Simulation summary

crystal, space group, functional, real part ε_1 of the complex permittivity for 633 nm light, "optical dielectric constant (imaginary part, 633 nm)"
RuIr3, #221, r2SCAN, -22, 42
Nb2W3Mo3, #71, r2SCAN, -2.7, 24
Y2Ga2Ge, #12, r2SCAN, 5.4, 18
MgPt, #123, r2SCAN, -9.6, 18